Simulation summary

Compound & Symmetry & Method & Result \\
\hline
Mo$_{2}$PtAg & Pmm2, #25 & PBEsol+DMFT & largest persistent d-electron local moment in the paramagnet 0.133 μ_B; largest unscreened (instantaneous) d-shell local moment 1.780 μ_B; mass enhancement m*/m 1.113 \\
Mg$_{2}$NiAg$_{3}$ & R-3m, #166 & r2SCAN meta-GGA & average volume per atom 18 Å^3/atom \\
Mg$_{4}$NbBiN$_{6}$ & Cm, #8 & r2SCAN meta-GGA & average volume per atom 14 Å^3/atom \\
TiW$_{5}$Sb$_{2}$ & P-4m2, #115 & HSE06 hybrid DFT & average volume per atom 16 Å^3/atom \\